With r²SCAN, we obtain for Li7Al in P-1 a density of states within about 0.2 eV of the Fermi level of 0.362 states/eV per atom, a shear modulus (Hill average) of 10.20 GPa, a Young's modulus (Hill average) of 25.96 GPa, a Poisson's ratio (Hill average) of 0.272, a longitudinal speed of sound in a polycrystal of 6.214 km/s and a transverse speed of sound in a polycrystal of 3.476 km/s.

With HSE06, we obtain for CrCuAl in I4mm (remark: not the ground state; doubtful) a density of states within about 0.2 eV of the Fermi level of 0.280 states/eV per atom and a mean Fermi velocity of 4.589 10⁵ m/s.